Relaxed structures from a DFT study of one impact of a neutral 25 eV F atom on Si(100)-(2×1), with one Cl on each dimer atom; incident along the normal, aimed at a point 0.1 Å from the highest Si atom, on a line that passes 0.75 Å from Cl 1.9 Å above the top and 0.10 Å from Si at the top

They can include metastable forms, forms that only their symmetry keeps from distorting, and reference structures, such as a clean host or a free molecule. Many lattices were held, and may come from another functional. Learned potentials proposed many of the starting structures, and made any amorphous part.

A slab after an impact (15 Cl, 1 F, 32 H and 144 Si atoms), relaxed in r2SCAN with the first 64 atoms held:
192
Lattice="10.8715 10.8715 0 -10.8715 10.8715 0 0 0 27.6" pbc="T T F"
H 0.805 0.805 2.004
H 1.913 1.913 2.004
H -1.914 3.522 2
H 3.523 3.523 2.004
H -0.804 4.632 2
H 4.63 4.63 2.004
H -4.63 6.241 2.004
H 0.804 6.24 2
H 6.241 6.241 2.004
H -3.523 7.348 2.004
H 1.914 7.35 2
H 7.348 7.348 2.004
H -7.35 8.958 2
H -1.913 8.959 2.004
H 3.522 8.958 2
H 8.959 8.959 2.004
H -6.24 10.068 2
H -0.805 10.066 2.004
H 4.632 10.068 2
H 10.066 10.066 2.004
H -4.632 11.675 2
H 0.805 11.677 2.004
H 6.24 11.675 2
H -3.522 12.786 2
H 1.913 12.784 2.004
H 7.35 12.786 2
H -1.914 14.393 2
H 3.523 14.395 2.004
H -0.804 15.503 2
H 4.63 15.502 2.004
H 0.804 17.111 2
H 1.914 18.221 2
Si 0 0 2.927
Si -2.718 2.718 2.927
Si 2.718 2.718 2.927
Si -5.436 5.436 2.927
Si 0 5.436 2.927
Si 5.436 5.436 2.927
Si -8.154 8.154 2.927
Si -2.718 8.154 2.927
Si 2.718 8.154 2.927
Si 8.154 8.154 2.927
Si -5.436 10.872 2.927
Si 0 10.872 2.927
Si 5.436 10.872 2.927
Si -2.718 13.589 2.927
Si 2.718 13.589 2.927
Si 0 16.307 2.927
Si -1.359 1.359 4.286
Si -4.077 4.077 4.286
Si 1.359 4.077 4.286
Si -6.795 6.795 4.286
Si -1.359 6.795 4.286
Si 4.077 6.795 4.286
Si -9.513 9.513 4.286
Si -4.077 9.513 4.286
Si 1.359 9.513 4.286
Si 6.795 9.513 4.286
Si -6.795 12.231 4.286
Si -1.359 12.231 4.286
Si 4.077 12.231 4.286
Si -4.077 14.948 4.286
Si 1.359 14.948 4.286
Si -1.359 17.666 4.286
Si 0.006 2.709 5.642
Si -2.716 5.435 5.619
Si -5.435 8.154 5.647
Si 0.003 8.152 5.623
Si -8.148 10.871 5.622
Si 2.719 10.87 5.624
Si 8.145 10.875 5.65
Si -5.435 13.591 5.626
Si 5.432 13.592 5.623
Si -2.72 16.308 5.624
Si -0.006 19.032 5.617
Si 2.721 5.436 5.654
Si 5.432 8.155 5.654
Si -2.717 10.873 5.654
Si -0.001 13.59 5.654
Si 2.714 16.308 5.651
Si -1.38 4.071 6.968
Si -4.062 6.781 6.984
Si 1.342 6.808 6.994
Si -6.792 9.538 6.99
Si -1.339 9.499 6.991
Si 4.051 9.523 6.997
Si -9.49 12.211 6.988
Si 1.376 12.216 6.991
Si 6.758 12.238 6.991
Si -4.079 12.255 6.997
Si -6.775 14.935 6.995
Si 4.084 14.93 6.992
Si -1.373 14.967 6.993
Si -4.063 17.652 6.992
Si 1.341 17.692 6.977
Si -1.348 20.376 6.985
Si -5.41 5.409 8.335
Si -0.017 5.414 8.312
Si -2.675 8.115 8.34
Si -8.191 8.206 8.32
Si 0.04 10.838 8.349
Si -10.851 10.852 8.338
Si -8.114 13.55 8.341
Si 8.123 13.6 8.328
Si -0.035 16.356 8.335
Si -2.701 19.017 8.336
Si 2.686 8.176 8.361
Si -5.434 10.904 8.359
Si 5.385 10.898 8.357
Si -2.735 13.623 8.362
Si 2.738 13.561 8.358
Si -5.41 16.285 8.352
Si 1.368 4.053 9.608
Si -6.796 6.828 9.566
Si 4.073 6.791 9.628
Si -4.025 9.518 9.633
Si 6.777 9.516 9.614
Si 9.502 12.227 9.616
Si -1.308 12.255 9.622
Si 1.358 14.979 9.6
Si -1.362 6.725 9.737
Si -9.515 9.528 9.773
Si 1.344 9.508 9.811
Si -6.774 12.233 9.79
Si 4.034 12.208 9.818
Si 6.783 14.921 9.758
Si -4.069 14.958 9.794
Si -1.365 17.692 9.769
Si -0.004 2.711 10.928
Si 2.706 5.425 10.927
Si -5.446 8.176 10.901
Si 5.396 8.19 10.937
Si 8.132 10.876 10.931
Si 2.717 16.361 10.895
Si -2.639 10.904 10.976
Si 0.005 13.648 10.959
Si -2.72 5.386 11.147
Si 0.054 8.007 11.123
Si -8.163 10.892 11.165
Si -5.435 13.605 11.189
Si 5.435 13.568 11.159
Si -2.748 16.372 11.165
Si -0.015 19.057 11.163
Si 2.706 10.826 11.256
Si -4.217 6.782 12.329
Si -1.566 9.248 12.268
Si 4.029 15.057 12.329
Si 1.285 1.431 12.422
Si -1.287 4.001 12.422
Si 4.009 4.172 12.418
Si 6.669 6.886 12.407
Si -6.736 9.464 12.393
Si 9.421 9.586 12.417
Si -3.993 12.156 12.424
Si 6.839 12.151 12.434
Si 1.349 12.414 12.45
Si -1.298 14.974 12.406
Si 1.424 17.642 12.392
Si 1.539 6.74 12.466
Si 4.072 9.335 12.492
Si 2.22 3.228 13.608
Si 0.519 4.949 13.6
Si 4.824 6.036 13.623
Si -7.648 7.67 13.605
Si -3.366 8.524 13.582
Si 7.62 8.657 13.608
Si 5.886 10.345 13.615
Si -4.938 10.353 13.615
Si 10.358 11.372 13.618
Si 8.647 13.08 13.623
Si 2.29 14.213 13.598
Si 0.52 15.863 13.629
Si 4.897 16.806 13.593
Si -2.338 13.277 13.658
Si 3.119 7.72 13.945
Cl -0.372 9.858 14.107
Si -0.317 12.054 14.068
F 5.376 5.496 15.041
Cl 2.738 2.744 15.548
Cl -5.413 5.464 15.515
Cl -2.808 8.036 15.503
Cl 8.094 8.129 15.545
Cl -8.121 8.166 15.548
Cl 3.016 13.757 15.47
Cl -3.081 13.937 15.455
Cl -2.697 2.698 15.569
Cl 0.036 5.433 15.552
Cl -5.367 10.825 15.571
Cl 5.44 10.813 15.578
Cl 10.844 10.881 15.561
Cl 0.036 16.34 15.573
Cl 0.082 12.343 16.049
